Simulation summary

Ni2Mo intermetallic [#194]; PET-OMat-S (machine-learned potential); cell volume per atom: 12.2 Å³/atom
Sr2Mn2ZnSb3 (strontium manganese zinc antimonide) [#107]; SevenNet-0 (machine-learned potential); cell volume per atom: 27.3 Å³/atom
Au2In6Bi intermetallic [#164]; DFT (PBEsol); average DOS within approximately ±0.4 eV of the Fermi level: 0.386 states/eV per atom
YSn3 intermetallic [#225], on the lattice of YCd3; DFT (PBEsol) (remark: without LO-TO splitting); highest-frequency Γ mode without LO–TO splitting: 160 cm^-1
cubic GaSb, +1.5% biaxial strain in the (001) plane; vdW-DF2; cell volume per atom: 34.4 Å³/atom
KNa2BN2 [I4/mmm], on the lattice of KAg2BN2; DFT (PBEsol); calculated lowest direct bandgap: 2.457 eV
ScB5N6 [#156]; GFN1-xTB (tight binding) (remark: doubtful: so small a gap may close between the k-points); calculated electronic band gap: 0.07 eV
VReS4 (vanadium rhenium sulfide), freestanding sheet, +4.5% uniaxial strain along a shortest lattice vector; HSE06 hybrid DFT; calculated lowest direct bandgap: 1.630 eV
KSn3P3 [Pnma]; PET-MAD-S 1.6 (machine-learned potential); Voigt–Reuss–Hill shear modulus: 14.12 GPa; polycrystalline Young's modulus (Hill): 34.42 GPa; Poisson's ratio (Voigt–Reuss–Hill average): 0.218; polycrystalline longitudinal sound velocity: 3.148 km s⁻¹; aggregate shear-wave velocity VS: 1.889 km s⁻¹; ΘD (elastic): 201.9 K
ordered W0.25Mo0.75S2 [#25], +1% biaxial strain in the (010) plane; rev-vdW-DF2; calculated lowest direct bandgap: 1.403 eV
ordered Hf0.125Ti0.875N [#10], -0.5% biaxial strain in the (100) plane; r2SCAN meta-GGA; average DOS within approximately ±0.4 eV of the Fermi level: 0.400 states/eV per atom; strain energy: 1.008 meV atom⁻¹; half-trace of the in-plane stress tensor (compression negative): -3.154 GPa
Rh2O3 (rhodium oxide) [#167], +0.5% biaxial strain in the (10-10) plane; DFT (PBEsol); c-axis length: 13.97 Å; mass per unit volume: 7.920 g/cc; average nearest-neighbour interatomic distance: 2.034 Å; shortest O nearest-neighbour distance: 2.034 Å; maximum distance from O to its first-shell neighbors: 2.075 Å; relative change in the (10-10) interplanar spacing: -0.549 % [experiment: unstrained Rh2O3 (corundum, low-temperature modification, R-3c): a = 5.108, c = 13.87 Å; unstrained Rh2O3 (rhombohedral, R-3c): density 8.2 g/cm³]
Zn4P2S [#123]; DFT-LDA; cell volume per atom: 16.6 Å³/atom
Nb3WSe8 (niobium tungsten selenide) [#44]; GFN1-xTB (tight binding) (remark: doubtful: this method may have relaxed the cell to another structure than the given one); average DOS within approximately ±0.4 eV of the Fermi level: 0.748 states/eV per atom
2H-WSe2; B3LYP; calculated electronic band gap: 1.94 eV [experiment: band gap 1.2 eV (2H, bulk, indirect)]
TaCuAl10 [R-3]; r2SCAN meta-GGA; average DOS within approximately ±0.4 eV of the Fermi level: 0.402 states/eV per atom